Calculated properties

Task: estimate the DFT-LDA result for Cs₂InBiI₆ in Fm3̄m, No. 225.
Answer: volume 44.9 Å³ per atom

Q: What does r2SCAN meta-GGA give for AgBSe₂ in I4̄2d, No. 122?
A: The volume is 19.1 Å³ per atom.

Q: What does DFT (PBEsol) give for KIBr in C2/m?
A: The volume is 45.1 Å³ per atom.

Task: estimate the DFT (PBEsol) result for NbCu₂ in P6₃/mmc, No. 194.
Answer: volume 13.3 Å³ per atom

Task: estimate the WC result for NbAg₃ in Fm3̄m, No. 225.
Answer: volume 16.9 Å³ per atom

Q: What does r2SCAN meta-GGA give for Ni₄Cu₃Zn in I4/mmm, No. 139?
A: The volume is 11.0 Å³ per atom.

Task: estimate the DFT (PBEsol) result for LaYCu₂O₄ in P3̄m1, No. 164.
Answer: volume 16.4 Å³ per atom

Q: What does PET-OMat-S (machine-learned potential) give for Cs₃Rb₂CuSb₂ in R3̄m, No. 166?
A: The volume is 43.7 Å³ per atom.